Computed values

(110)-oriented TaTi2Zn surface (space group P4/mmm), 9.1 Å film
functional: r2SCAN meta-GGA
remark: doubtful: the cells may differ in a second way, such as a distortion that only some of them made, so their differences needn't come from the stated change
density of states within about 0.2 eV of the Fermi level: 1.308 states/eV per atom

(110)-oriented CoNi4Pt5 surface (space group P4/mmm), 7.6 Å film
functional: AM05
density of states within about 0.2 eV of the Fermi level: 1.535 states/eV per atom
spin polarisation near the Fermi level: -49.69 %
largest spin moment on one atom: 2.001 μB

La4YGa5 (space group P4/mmm), (101) surface, 14.4 Å film
functional: HSE12s
density of states within about 0.2 eV of the Fermi level: 0.565 states/eV per atom

Ti3Ta2C4 (space group C2/m)
functional: SCAN+rVV10
density of states within about 0.2 eV of the Fermi level: 0.299 states/eV per atom